DFT results

We ran PET-MAD-S 1.6 (machine-learned potential) on a (10-10)-oriented surface of δ′-NbN (12.9 Å film) and found that its surface formation energy is 2.35 J/m^2.

We ran GGA-PBE on a (11-20)-oriented surface of CuPt-ordered AlGaAs2 (10.2 Å film) and found that its mean nearest-neighbour distance is 2.472 Å, its film thickness measured between the outermost atomic centers is 8.619 Å and its shortest interatomic distance is 2.445 Å.

We ran GGA-PBE on the (010) surface of MoGeO4 (Cmmm) (6.7 Å film) (remark: not the ground state) and found that its E_vac − E_F is 5.33 eV.

We ran DFT-LDA on a (11-20)-oriented surface of trigonal AlGa2SbAs2 (P3m1) (8.3 Å film) and found that its ionisation energy is 4.99 eV.

We ran GGA-PBEsol on As substituting for S (6-fold site) in a sheet of GeBi2S2Te2 (1 in 8) and found that its substitutional energy is 1.14 eV.

We ran GGA-PBE on a (100)-oriented slab of NiRu (about 8 Å thick ({111} on the underlying cubic axes)) and found that its D(E) averaged from about 0.2 eV below to about 0.2 eV above E_F is 1.429 states/eV per atom.

We ran SCAN on a (10-10)-oriented surface of hexagonal ZnPbSSe (P63mc) (10.2 Å film) and found that its electron affinity (EA) is 4.13 eV.

We ran GGA-PBE on a neutral Ba self-interstitial in β-Fe2BaS4 (I4/m) (28-atom cell) and found that its max. displacement of host atoms is 1.180 Å.

We ran r²SCAN on a (010)-oriented surface of monoclinic ZrLi2O3 (C2/c) (13.6 Å film) and found that its ionisation energy is 5.61 eV.

When a 2D slab of VNbTa2TeSe7 is calculated with HSE, the highest spin magnetic moment among all atomic sites is 1.967 Bohr magnetons.

We ran GGA-PBEsol on a (11-20)-oriented surface of hexagonal Fe2SeTe (P-6m2) (5.8 Å film) and found that its D(E) averaged from about 0.2 eV below to about 0.2 eV above E_F is 0.970 states/eV per atom, its spin polarisation near the Fermi level is -45.34 % and its highest spin magnetic moment among all atomic sites is 1.622 Bohr magnetons.

When a Pb atom occupying a Sc lattice site (site 1 of 2) in monoclinic In2Sc3N5 (C2/m) (1 in 9) is calculated with DFT-LDA, the calculated maximum bandgap in the neighbourhood of the Fermi energy is 0.957 eV and the calculated highest occupied to lowest unoccupied eigenvalue gap is 0.000 eV.